Cs2TlBiF6 [Fm-3m] by HSE06 → optical permittivity ε_opt 2.57, min ω_opt(Γ) -72 cm⁻¹, highest zone-centre phonon wavenumber with the longitudinal-optical (LO) correction 451 cm⁻¹
orthorhombic scandium oxyfluoride [Pmmn, no. 59] by r2SCAN → optical permittivity ε_opt 3.50